Simulation summary

According to r²SCAN+rVV10, SrCa2SnBr8 (P2/m) has an effective mass of holes in a direction inclined at 12° to [101] of 0.62 m_e, a b-axis hole effective mass of 1.4 m_e and an effective mass of holes in a direction inclined at 15° to [10−1] of 3.0 m_e.
At the r2SCAN meta-GGA level, Ca<sub>4</sub>Cu<sub>2</sub>Zn<sub>3</sub> (C2/m, no. 12) shows a C<sub>11</sub> of 48.3 GPa, a C<sub>12</sub> of 35.8 GPa, a C<sub>13</sub> of 26.0 GPa, a C<sub>22</sub> of 72.1 GPa, a C<sub>23</sub> of 23.2 GPa and a C<sub>33</sub> of 58.5 GPa.
At the r²SCAN+rVV10 level, Ba<sub>3</sub>SeS<sub>2</sub> (Immm, no. 71) shows a bulk-to-shear modulus ratio of 1.74, a speed of sound (longitudinal) of 4.15 km/s, a shear wave velocity of 2.37 km/s, a Debye sound velocity v<sub>D</sub> of 2.63 km/s, a Debye temperature of 242 K and an amorphous limit of the lattice thermal conductivity of 0.47 W/m-K.
At the r²SCAN+U level, BiMnIrO<sub>6</sub> (P4<sub>2</sub>nm, no. 102) shows a mean atoms-in-molecules (AIM) basin volume for Bi of 13.8 Å³, a mean atoms-in-molecules (AIM) basin volume for Mn of 8.3 Å³, a mean atoms-in-molecules (AIM) basin volume for Ir of 11.7 Å³ and a mean atoms-in-molecules (AIM) basin volume for O of 12.1 Å³.
According to r2SCAN meta-GGA, Na2ZrSi4O11·2H2O (P21/c) has a number of electrons in occupied 4d states per Zr atom of 1.7, a VBM-referenced center of mass of the occupied Zr 4d partial DOS of -2.98 eV, a number of electrons in occupied 1s states per H atom of 0.4, a VBM-referenced center of mass of the occupied H 1s partial DOS of -6.41 eV, a number of electrons in occupied 3p states per Si atom of 0.9 and a VBM-referenced center of mass of the occupied Si 3p partial DOS of -4.33 eV.
At the r²SCAN+rVV10 level, C<sub>8</sub>H<sub>12</sub>CuN<sub>6</sub>O<sub>6</sub>S<sub>2</sub> (P2<sub>1</sub>/c, no. 14) shows a mean atoms-in-molecules (AIM) basin volume for Cu of 11.2 Å³, a mean atoms-in-molecules (AIM) basin volume for C of 9.1 Å³, a mean atoms-in-molecules (AIM) basin volume for O of 15.5 Å³, a mean atoms-in-molecules (AIM) basin volume for N of 10.4 Å³, a mean atoms-in-molecules (AIM) basin volume for H of 6.4 Å³ and a mean atoms-in-molecules (AIM) basin volume for S of 25.2 Å³.
According to r2SCAN meta-GGA, Y2MgIr4Sn3 (P-4m2) has a number of electrons in occupied 4d states per Y atom of 1.9, an Y 4d-band center vs. E<sub>F</sub> (occupied states) of -2.65 eV, a number of electrons in occupied 5d states per Ir atom of 8.3, an Ir 5d-band center vs. E<sub>F</sub> (occupied states) of -2.55 eV, a number of electrons in occupied 5s states per Sn atom of 1.4 and a Sn 5s-band center vs. E<sub>F</sub> (occupied states) of -8.40 eV.
At the r2SCAN meta-GGA level, Sc3NiGe3 (C2/m) shows a C<sub>44</sub> of 74.6 GPa, a C<sub>55</sub> of 60.5 GPa, a C<sub>66</sub> of 67.8 GPa, a C<sub>15</sub> of 0.7 GPa, a C<sub>25</sub> of 3.4 GPa and a C<sub>35</sub> of 2.1 GPa.
According to r2SCAN meta-GGA, Ba2RuPdGa6 (R-3m) has a formation energy per atom of -0.53 eV per atom.
According to r2SCAN meta-GGA, YPd<sub>3</sub>Al<sub>2</sub> (P6/mmm, no. 191) has a formation energy per atom of -0.90 eV per atom.
According to r2SCAN meta-GGA, GaAm<sub>3</sub>O<sub>6</sub> (Cmc2<sub>1</sub>, no. 36) has a spin splitting between the valence band edges of 2.83 eV and an energy of the other spin channel's band edge above the conduction band minimum of 1.27 eV.
At the r2SCAN meta-GGA level, Na<sub>2</sub>LiMnAs<sub>2</sub> (Ibam, no. 72) shows a formation energy per atom of -0.65 eV per atom.